Calculated properties

With LDA, we obtain for ZrTi<sub>2</sub>Se<sub>4</sub>Te<sub>2</sub> (C2/m) a density of electronic states g(E) within roughly 0.4 eV on either side of the Fermi level of 0.376 states/eV per atom.

Calculations on the V<sub>Al</sub><sup>0</sup> defect (6-fold site) in Al<sub>3</sub>Pt<sub>2</sub> (P-3m1) (supercell size: 30 atoms) with PBE yield a density of electronic states g(E) within roughly 0.4 eV on either side of the Fermi level of 0.232 states/eV per atom.

Calculations on Zr2CSn MAX phase (P63/mmc) with PBEsol yield a density of electronic states g(E) within roughly 0.4 eV on either side of the Fermi level of 0.391 states/eV per atom.

With PBE, we obtain for HfZr3C4 (Pm-3m) a density of electronic states g(E) within roughly 0.4 eV on either side of the Fermi level of 0.156 states/eV per atom.

Calculations on NbTiGe<sub>4</sub> (F222) with r2SCAN yield a density of electronic states g(E) within roughly 0.4 eV on either side of the Fermi level of 0.339 states/eV per atom.

With PBE, we obtain for Nb<sub>4</sub>P<sub>4</sub>SeS<sub>3</sub> (C2) (remark: doubtful: the average over energy may be far from the value at the Fermi level itself, and can even change the other way) a density of electronic states g(E) within roughly 0.4 eV on either side of the Fermi level of 0.520 states/eV per atom.

Calculations on the Si<sub>i</sub><sup>0</sup> defect in FeB-type TiSi (supercell size: 32 atoms) with LDA yield a density of electronic states g(E) within roughly 0.4 eV on either side of the Fermi level of 0.472 states/eV per atom.

With r2SCAN, we obtain for Pb substituting for Bi in Ba4Bi3 (I-43d) (1 in 12) (remark: doubtful) a density of electronic states g(E) within roughly 0.4 eV on either side of the Fermi level of 0.654 states/eV per atom.

Calculations on TiNbGe2 (Cmmm) with AM05 yield a density of electronic states g(E) within roughly 0.4 eV on either side of the Fermi level of 0.589 states/eV per atom.

With PBEsol, we obtain for MgZn (P63/mmc) a density of electronic states g(E) within roughly 0.4 eV on either side of the Fermi level of 0.334 states/eV per atom.

Calculations on VCoSi (Pnma) with PBEsol yield a density of electronic states g(E) within roughly 0.4 eV on either side of the Fermi level of 0.741 states/eV per atom.

Calculations on TeSe7 (Pm-3m) with PBEsol yield a density of electronic states g(E) within roughly 0.4 eV on either side of the Fermi level of 0.524 states/eV per atom and a highest phonon frequency at q = 0 for the cell used in the calculation of 204.6 1/cm.

Calculations on Si<sub>5</sub>CGe<sub>4</sub> (I-4m2) with r2SCAN yield a density of electronic states g(E) within roughly 0.4 eV on either side of the Fermi level of 0.069 states/eV per atom.

With vdW-DF-C09, we obtain for N substituting for O (site 1 of 6) in Ti5VO10 (Amm2) (10% N) a density of electronic states g(E) within roughly 0.4 eV on either side of the Fermi level of 0.441 states/eV per atom, a spin polarization near the Fermi level of 23.41 %, a net spin magnetization integrated over the cell of 2.365 μ_B and a highest spin moment of any atom of 1.923 μ_B.

With r2SCAN, we obtain for Co<sub>3</sub>Ge<sub>2</sub>S<sub>2</sub> (R-3m) a density of electronic states g(E) within roughly 0.4 eV on either side of the Fermi level of 0.408 states/eV per atom, a spin polarization near the Fermi level of 45.88 % and a highest spin moment of any atom of 0.388 μ_B.

Calculations on the Ag<sub>Sn</sub><sup>0</sup> defect in SnNiAg<sub>2</sub> (P4/nmm) (supercell size: 32 atoms) with r2SCAN yield a density of electronic states g(E) within roughly 0.4 eV on either side of the Fermi level of 0.440 states/eV per atom.